Task: estimate the HISS result for P on O's site in β-Ga2O3 (C2/m) (on the O site with 3 Ga neighbours at a mean 1.91 Å, net spin 1 μB at charge +2 and 0 μB at charge +1, in a metastable form at charge +1) (remark: one charge is never the lowest (negative U)).
Answer: mass-weighted displacement ΔQ between the charge states (+2/+1) 3.30 amu^½ Å and largest displacement of an atom between the charge states (+2/+1) 0.21 Å

Q: What does ωB97M-V//ωB97X-D3(BJ) give for the gas-phase reaction Mo(OH)<sub>3</sub>Cl<sub>2</sub> + H<sub>2</sub>O → Mo(OH)<sub>4</sub>Cl + HCl (remark: this method missed its lab check on transition metals' reaction enthalpies)?
A: The reaction enthalpy at 298 K is 8.6 kJ/mol, the Gibbs energy of reaction at 100 °C and 1 bar is 11.5 kJ/mol, the Gibbs energy of reaction at 200 °C and 1 bar is 12.0 kJ/mol, the Gibbs energy of reaction at 300 °C and 1 bar is 12.3 kJ/mol and the Gibbs energy of reaction at 400 °C and 1 bar is 12.5 kJ/mol.

Task: estimate the HSE06 ΔSCF on r2SCAN+rVV10 geometries result for an F atom (in C5H2F5O2; bonded to C; one of 4 alike) of reacted hexafluoroacetylacetone (enol) (split into C5H2F5O2 (on Al and N) and F (on Al)) on clean AlN(10-10) (1.08 nm⁻² coverage) (remark: its lab check passed, but had no case like this; other products may be lower).
Answer: core-level F 1s binding energy (from the vacuum level of the adsorbate-free surface, calibrated to one measured line) 693.39 eV

Q: What does RPBE on rescaled rev-vdW-DF2 geometries give for Zn_Si in ZrSi<sub>2</sub>(021) (Si termination, depth 5.6 Å) (b > a > c) (remark: the same calculation in rev-vdW-DF2 missed its lab check on pure metals)?
A: The substitution energy (Zn taken from solid Zn, Si returned to solid Si) is 0.73 eV.

Q: What does r2SCAN meta-GGA give for an O atom (bonded to 1 Ga and 2 Zn; to 2 Ga and 1 Zn without the defect; 2.36 Å from the defect) at interstitial H (charge -1; as a hydroxyl; nearest metals Ga at 2.5 Å, Zn at 2.6 Å, Zn at 2.8 Å, Zn at 2.8 Å and Ga at 3.1 Å) in amorphous Ga-Zn oxide (Ga:Zn = 1:1) (remark: such values missed their lab check; a learned potential made the glass; metals trap two of the electrons; includes a lasting rearrangement of the glass)?
A: The quadrupole coupling C_Q of ¹⁷O is 4.71 MHz and the field-gradient asymmetry η is 0.58.

Q: What does r2SCAN ΔSCF on r2SCAN+rVV10 geometries give for a C atom (in C4H10O2Sb; bonded to 2 H, O and C; one of 2 alike) of the adsorbed product of the step O-H* + Sb(OEt)3 → O-Sb(OEt)2* + EtOH on surface-hydroxylated (0001) α-Al<sub>2</sub>O<sub>3</sub> (areal density of bridging OH = 15.3 nm⁻²) (0.73 nm⁻² coverage) (remark: its lab check passed, but had no case like this; the product may have lower forms; less sure, as electrons probably drifted into a level that the hole pulls down)?
A: The core-level C 1s binding energy (from the vacuum level of the adsorbate-free surface, calibrated to one measured line) is 290.42 eV.

Q: What does RPBE ΔSCF on r2SCAN+rVV10 geometries give for a Cl atom (in a molecule with no bond to the surface; bonded to Si; one of 6 alike) of intact adsorbed Si2Cl6 on clean Ir(111) (0.98 nm⁻² coverage) (remark: not checked against measurements; at best metastable, as a reacted form is lower)?
A: The core-level Cl 2p3/2 binding-energy shift (relative to Cl bonded to Si in gaseous Si2Cl6, after adding the adsorbate-free surface's work function) is -1.18 eV.

Q: What does r2SCAN+rVV10 give for the reaction TiCl4 → TiCl3* + Cl* (dissociative adsorption) on clean TiN(100) (1.16 nm² simulation cell) (remark: a structure isn't fully relaxed)?
A: The zero-point correction to the activation barrier (from the adsorbed state) is -0.03 eV, the zero-point correction to the transition-state energy (relative to the separated reactants) is 0.03 eV and the zero-point correction to the reaction energy (from the separated reactants to the product) is 0.04 eV.

Q: What does rev-vdW-DF2 give for solid Cr(C12H15N)(CO)3 (C12H15N has SMILES C=CCN1CC(C)c2ccccc21) (molecular solid, space group: P21/c, formula units per primitive cell: 4) (remark: this method missed its lab check on differences between like compounds; a free molecule wasn't fully relaxed; this functional's sublimation energies depend on the pseudopotentials)?
A: The static sublimation energy (no vibrations) is 127.5 kJ/mol, the sublimation enthalpy at 298 K (estimated as the static energy minus 2RT) is 122.6 kJ/mol, the energy to separate the crystal into unrelaxed molecules is 135.7 kJ/mol and the energy change of a free molecule on relaxing from its shape in the crystal is -8.2 kJ/mol.

Task: estimate the RPBE//rev-vdW-DF2 result for the dissociation of adsorbed CHCHCCHCHCHCC into adsorbed CHCHCCCHCHCC and H on Rh(100) (remark: a much lower path may exist).
Answer: activation barrier from the adsorbed reactant 1.03 eV

Task: estimate the r2SCAN meta-GGA result for an O atom (neighbours Ga at 1.83 Å (which has 4 O), Ga at 1.91 Å (4 O), Zn at 1.99 Å (4 O); 2.49 Å from the defect) at interstitial H (charge -1; as H on metal; nearest metals Ga at 1.6 Å, Ga at 2.3 Å, Ga at 2.8 Å, Ga at 2.9 Å and Zn at 3.0 Å) in amorphous Ga-Zn oxide (Ga:Zn = 5:1) (remark: such values missed their lab check; a learned potential made the glass; usually not the lowest form at this charge).
Answer: quadrupole coupling C_Q of ¹⁷O 6.08 MHz and field-gradient asymmetry η 0.73

Task: estimate the G0W0@ωB97X-D3(BJ)//ωB97X-D3(BJ) result for gaseous BMe2(NHMe) (name: dimethyl(methylamino)borane) (remark: not checked against measurements).
Answer: binding energy of occupied level 11 (counted from the highest, with levels of like energy grouped) 21.7 eV, binding energy of occupied level 12 (counted from the highest, with levels of like energy grouped) 22.1 eV, binding energy of occupied level 13 (counted from the highest, with levels of like energy grouped) 22.7 eV and binding energy of occupied level 14 (counted from the highest, with levels of like energy grouped) 27.7 eV

Q: What does ωB97X-D3(BJ) give for the gas-phase ligand-exchange reaction WH<sub>2</sub>(O)Cl<sub>2</sub> + AlH<sub>3</sub> → WH<sub>3</sub>(O)Cl + AlH<sub>2</sub>Cl?
A: The reaction entropy at 298 K and 1 bar is 15.7 J/(mol K) and the zero-point contribution to the reaction enthalpy is 5.0 kJ/mol.

Q: What does r2SCAN meta-GGA give for the sulfur-tin pair (S<sub>O</sub>–Sn<sub>Si</sub>) in low quartz (SiO<sub>2</sub>) (total magnetic moment 0 μB for q = +2 and 1 μB for q = +1, metastable configuration at q = +2) (remark: it has rearranged away from the named sites; one charge is never the lowest (negative U); one charge would lose its carrier to a band; this method missed its lab check)?
A: The transition level above valence band (+2/+1) is -0.48 eV and the transition level below conduction band (+2/+1) is 7.09 eV.

Task: estimate the HSE06 hybrid DFT result for a substitutional tungsten impurity at the titanium site in tetragonal TiSrO<sub>3</sub> (I4/mcm) (charge +1, spin 1/2, about C1 symmetry, nucleus: W with 6 O at 1.88 to 1.97 Å, part of the defect and with the most spin) (remark: transition-metal guests' couplings missed their lab check; much of the isotropic part may be the PAW potential's error; the PAW potential made test molecules' isotropic parts too large; some of the distortion may be the host's own; the orbital term is left out, and may be large; the isotropic part lacks core polarization; in a test radical the isotropic part was over 25% off the all-electron value).
Answer: principal ¹⁸³W hyperfine value (smallest in size) -87.7 MHz, principal ¹⁸³W hyperfine value (middle in size) -88.1 MHz and principal ¹⁸³W hyperfine value (largest in size) -152 MHz

Task: estimate the RPBE on r2SCAN geometries result for a substitutional titanium impurity at the tantalum site in Ta<sub>2</sub>C (P-3m1) (remark: not checked against measurements).
Answer: solution energy (against bulk Ti and bulk Ta) -0.12 eV

Task: estimate the r2SCAN+rVV10 + harmonic transition-state theory on rescaled rev-vdW-DF2 geometries and vibrations result for outward diffusion of H at the Si/Ti-terminated C54-TiSi2(131) surface (axes a < b < c, the most weakly bound atom of an adsorbed layer of 9.5 H atoms/nm² (7 per cell), with the others left on the surface, from its most stable site 2.15 to 4.3 Å deep to that up to 2.15 Å deep, no tunneling) (remark: not checked against measurements).
Answer: log10 of the rate constant in s⁻¹ (200 °C) 7.7, log10 of the rate constant in s⁻¹ (300 °C) 8.7 and log10 of the rate constant in s⁻¹ (400 °C) 9.3

Task: estimate the r2SCAN+rVV10 result for the reaction Si-C + CH3OH → Si-OCH3 + H-C of one molecule with one Si-C bond in amorphous SiOCN with 11% H (modelled as Si40O40N18C10H14) (at one 1.91 Å bond picked for a low transition state, with the attacked Si bonded to 1 O and 3 C, and the leaving C to 4 Si at angles of 106°, 107° and 122° to the bond, with the molecule beside it, before it reacts) (remark: the glass is a bond-switching model).
Answer: Bader charge of the attacked Si 2.88 e, Bader charge of the leaving C -2.78 e, Bader charge of the molecule's O -1.18 e and Bader charge of the transferred H 0.61 e

Task: estimate the PBEsol on rescaled r2SCAN geometries result for an isolated 0.68 nm thick (11-20) slab of Ru (P6<sub>3</sub>/mmc) (5 atomic planes, ordered array of 5 N adatoms per nm² on the upper surface, at 300 K, current flow in the [0001] direction) (remark: not checked against measurements; functionals differ widely on its moments).
Answer: ballistic conductance per width 8.56 G₀/nm, ballistic conductance per cross-sectional area 0.985 ×10¹⁵ S/m², ratio to the bulk's ballistic conductance per area 0.582, ratio to the bulk's conductivity (at the same constant relaxation time) 0.224 and ratio to the clean film's ballistic conductance (along the same crystal direction) 0.689

Task: estimate the TASK result for a Ge vacancy near the interface of pseudomorphic Si on Si0.75Ge0.25(001) (Si<sub>0.75</sub>Ge<sub>0.25</sub> side of interface 1, d = 7.5 Å, NN = 2 Ge + 2 Si) (remark: one site in one model; includes a wider rearrangement of the stack; the same calculation in HSE06 missed its lab check).
Answer: effective correlation energy U (charge +1) 0.18 eV and effective correlation energy U (charge 0) 0.43 eV

Task: estimate the r2SCAN+rVV10 result for the etch step (*N)2(*NH)SiF + HF(g) + NH3(g) → (*N)(*NH)SiF2 + *NH + NH3(g) (HF breaking the Si-N back bond (to *N), with NH3 as the proton's relay) on β-Si3N4(0001) with 6.0 OH and 6.0 NH per nm² (1.50 nm² cell) (remark: this method missed its lab check on barriers; a proton is already shared or passed in the adsorbed state; the surface is metastable, as it has a lower form).
Answer: activation barrier (from the adsorbed state) 1.15 eV

Q: What does HSE06 hybrid DFT give for an O vacancy near an interface of the La-doped HfO<sub>2</sub>/SiO<sub>2</sub> bilayer on Si(001) (0.3 Å into the amorphous SiO2 from interface 3, the second interface of SiO2 with HfO2, total charge 0, reaction: the O vacancy + H2 → 2 H on its cations) (remark: one path at one site in one model; not checked against measurements)?
A: The forward barrier is 0.16 eV, the reverse barrier is 1.34 eV and the reaction energy (final less initial state) is -1.17 eV.

Q: What does PW6B95-D3(BJ)//ωB97X-D3(BJ) (ωB97X-V for some structures) give for the gas-phase ligand exchange WF6 + In(CH3)3 → W(CH3)F5 + In(CH3)2F (remark: not checked against measurements; the saddle lies below the separated products)?
A: The activation enthalpy at 298 K (from separated reactants, singlet path) is 44.7 kJ/mol.

Q: What does harmonic transition-state theory on r2SCAN+rVV10//rev-vdW-DF2 give for the reaction Al(CH3)2Cl* → Al(CH3)Cl* + CH3* on Al-terminated RuAl(100) precovered with 3.1 (Cp) per nm² (periodic surface cell of 1.61 square nanometres) (remark: the same calculation in rev-vdW-DF2 missed its lab check on clean surfaces' barriers; the saddle has no imaginary mode on a rigid slab; any barrier to entering the layer is left out; may be too fast, as any rise to the separated fragments isn't counted)?
A: The log10 of the reaction probability per collision from the gas (300 °C, if the layer doesn't block it) is -11.4.

Q: What does ωB97X-D3(BJ) give for gaseous PtCl2(cod)⁻ (doublet, anion of: dichloro(1,5-cyclooctadiene)platinum)?
A: The Pt-Cl distance (center to ligand) is 2.426 Å, the shortest Pt-C distance (center to ligand) is 2.112 Å, the longest Pt-C distance (center to ligand) is 2.191 Å, the Cl-Pt-Cl angle is 94 degrees and the Cl-Pt-cod angle is 133 degrees.

Task: estimate the ωB97M-V/SMD//B3LYP-D4 result for Ge–Ge oxidation by H<sub>2</sub>O<sub>2</sub>(aq) in the GeH(GeH<sub>3</sub>)<sub>2</sub>-GeH<sub>3</sub> cluster model of Ge (3 additional explicit water molecules, 1 M etchant, single-step oxidation) (remark: this method missed its lab check; the change with temperature is unreliable; ωB97M-V's barriers for Ge and SiGe are far above those from measured etch rates).
Answer: log10 of the Eyring rate per bond in s⁻¹ (80 °C, 1 mol/L of etchant) -14.6

Q: What does r2SCAN meta-GGA give for the recoil ejection of OH from the surface of fluorinated monoclinic HfO2(001), with 7.6 bridging F per nm², then modified (added HF: 0.9 per nm²) (OH launched as a whole along the outward normal, its O having 2 bonds to surface Hf and lying 0.96 Å below the outermost atom, 1.06 nm² surface cell, T = 0 K)?
A: The mean length of its O-Hf bonds to the surface (before the kick) is 2.09 Å, the O-H bond length within the group (before the kick) is 0.97 Å, the total Bader charge of the group (before the kick) is -0.61 e, the Bader charge of the kicked O (before the kick) is -1.32 e and the mean Bader charge of the Hf bonded to it (before the kick) is 2.71 e.

Task: estimate the ωB97M-V/SMD//B3LYP-D4 result for acid hydrolysis of the In–O bond in the In<sub>2</sub>O<sub>3</sub> cluster model In(OH)F(H<sub>2</sub>O)-OIn(OH)<sub>2</sub>(H<sub>2</sub>O) by aqueous H<sub>3</sub>O⁺ (extra explicit H2O: 3, etchant: 1 mol/L, reaction type: hydrolysis) (remark: this method missed its lab check; the change with temperature is unreliable; the metal has fewer neighbors than in many solids, so may react far more easily than its film; the metal may hold too few waters; ωB97M-V's barriers on metals are below measured ones; forms with a further bridge, which can be much lower, were left out).
Answer: Gibbs energy barrier at 80 °C (largest rise from the reactants or any minimum reached first) 43.3 kJ/mol, log10 of the Eyring rate per bond in s⁻¹ (80 °C, 1 mol/L of etchant) 6.5, Gibbs energy barrier at 160 °C (largest rise from the reactants or any minimum reached first) 44.9 kJ/mol and log10 of the Eyring rate per bond in s⁻¹ (160 °C, 1 mol/L of etchant) 7.5

Task: estimate the DFT-LDA result for an AgSbP<sub>2</sub>Se<sub>6</sub> monolayer isostructural with monolayer CuInP<sub>2</sub>S<sub>6</sub> (relaxed from a polar start, dipole down) (remark: not checked against measurements).
Answer: calculated band gap 1.22 eV

Q: What does a mean-field microkinetic model on RPBE//rev-vdW-DF2 (worse than guessing on published processes) give for thermal ALD of Ni2Al3 on Al-terminated Ni2Al3(10-11) from Ni(tmeda)Cl2, then AlCl3, then H2 (doses: 10 Pa for 2 s then 100 Pa for 10 s then 100 Pa for 10 s, with 5 s purges, tmeda: tetramethylethylenediamine) (remark: this model missed its lab check; the precursor already loosens a ligand as it lands; the model has no sink for the precursor's carbon, so any that stays limits growth; the precursor may be bound too weakly, as this method favours another spin; no growth of Ni2Al3; that may be false, as this functional puts deposition too far uphill)?
A: The net Al growth per cycle (400 °C) is 0.0075 atoms/nm² and the net Ni growth per cycle (400 °C) is 0.023 atoms/nm².

Q: What does r2SCAN + T-matrix and Boltzmann transport give for Ge on Zn's site in zinc-blende ZnSe (F-43m) (neutral, 1e20 defects/cm³, 300 K, relaxation-time approximation) (remark: this method missed its lab check)?
A: The phonon frequency (below which 50% of the heat is carried) is 1.9 THz and the phonon mean free path (below which 50% of the heat is carried) is 62 nm.

Q: What does HSE06-D3(BJ)//r2SCAN+rVV10 give for the etch step (*Si)2SiBr2 + Cl(g) → (*Si)SiBr2Cl + *Si• (Cl• breaking the Si-Si back bond; once the site has reacted with 1 Br2) on Si(100)-(2×1), with one Br on each dimer atom (1.18 nm² cell) (remark: this method missed its lab check on barriers; includes the strain of a crowded layer; its electronic state is in doubt; one ligand starts as a bridge to another atom; other bonds change too; semilocal DFT tends to lower or remove radicals' barriers; without the halogen atom's spin-orbit coupling)?
A: The transition-state energy (relative to the separated reactants) is -0.09 eV.